crystal & symmetry & functional & result \\
\hline
Ta6 Ti1 W1 & R3m & r2SCAN+rVV10 & formation energy with respect to competing phases 42 meV/atom; N(E$_F$) 1.16 per eV per atom \\
Cs1 Sb2 Zn1 & P2$_1$/c & r2SCAN meta-GGA & formation energy with respect to competing phases 46 meV/atom \\